At the HSE06 level, a pair made of an oxygen self-interstitial and titanium replacing gallium (O_i–Ti_Ga) in beta-Ga2O3 (ground-state configuration in each charge state) (remark: not checked against measurements) shows a minimum principal component of the elastic dipole tensor, charge state -1, Fermi level at the valence band maximum (positive for expansion) of 9.5 eV, a median eigenvalue of P_ij for q = -1 and E_F = E_v (positive = lattice expansion) of 16.4 eV and a maximum eigenvalue of the elastic dipole tensor P_ij for q = -1 and E_F = E_VBM (positive = expansive) of 16.6 eV.